Calculations on orthorhombic TlI with r2SCANh yield an E_f of -0.78 eV atom⁻¹. As measured, it has a formation enthalpy of -123.8 kJ/mol (298 K). Calculations on BaBiF5 in C2/c, No. 15 with DFT (PBE) yield a density of 6.34 g/cm³, an E_hull (compound itself excluded from the hull) of 2 meV atom⁻¹ and a cohesion energy of 4.53 eV atom⁻¹. With DD-r2SCANH with spin-orbit coupling, we obtain for stannite Cu2ZnSiTe4 in I-42m, No. 121 a calculated electronic band gap of 0.89 eV. As measured, Cu2ZnSiTe4 (I-42m) has a band gap of 1.47 eV (tetragonal). With DFT (PBE), we obtain for Zr2F7 in P21/m an E_f of -3.55 eV atom⁻¹.